DFT results

chalcopyrite MgSnAs2 (space group I-42d) by PBEsol, with HSE06's band energies => acoustic phonons' share of the electrons' resistance, to the nearest 5% 0.00 %, momentum relaxation time of electrons 220 fs, electron mobility from full matrix elements, along the best axis 3700 cm²/(V s), size of the Seebeck coefficient with 10¹⁸ electrons per cm³, by that model 170 μV/K, electrons' density-of-states mass on HSE06's bands 0.10 mₑ, electron mobility in the basal plane, where the crystal is tetragonal, trigonal or hexagonal 3700 cm²/(V s)
CdI2-type GeI2 (space group P-3m1), carriers: electrons by PBEsol, with HSE06's band energies => acoustic phonons' share of the electrons' resistance, to the nearest 5% 5 %, electrons' density-of-states mass on HSE06's bands 0.41 mₑ
chalcopyrite silver aluminum telluride, carriers: electrons by PBEsol, with HSE06's band energies => acoustic phonons' share of the electrons' resistance, to the nearest 5% 5 %, electrons' density-of-states mass on HSE06's bands 0.14 mₑ
WS2 (space group R3m) by PBEsol, with HSE06's band energies => acoustic phonons' share of the electrons' resistance, to the nearest 5% 55 %, momentum relaxation time of electrons 380 fs, electron mobility from full matrix elements, along the best axis 1600 cm²/(V s), size of the Seebeck coefficient with 10¹⁸ electrons per cm³, by that model 430 μV/K, electrons' density-of-states mass on HSE06's bands 0.99 mₑ, acoustic phonons' share of the holes' resistance, to the nearest 5% 80 %